With PBEsol on HSE06 geometries, we obtain for a lithium–barium defect pair (Li_i–Ba_Hf) in m-hafnium oxide (charge 0, spin 1/2, about C1 symmetry, nucleus: Hf with 7 O at 2.00 to 2.35 Å, 2.13 Å from the atom with the most spin) (remark: this charge is never the stable one; the isotropic part lacks core polarization) an isotropic hyperfine coupling constant of ¹⁷⁷Hf of -12.0 MHz and a ¹⁷⁷Hf anisotropic hyperfine parameter b (A∥ = a + 2b) of 0.48 MHz. Calculations on a tantalum–aluminum defect pair (Ta_Hf–Al_Zr) in ordered Hf0.5Zr0.5O2 (space group Pc) (polar orthorhombic phase, Hf and Zr in alternate (001) planes, charge -1, spin 1/2, about C1 symmetry, nucleus: Hf with 7 O at 2.09 to 2.32 Å, 3.42 Å from the atom with the most spin) with DD-PBE0 on HSE06 geometries (remark: hardly checked against measurements for such a metal; the isotropic part lacks core polarization) yield an isotropic hyperfine coupling constant of ¹⁷⁷Hf of 10.4 MHz and a ¹⁷⁷Hf anisotropic hyperfine parameter b (A∥ = a + 2b) of -0.52 MHz.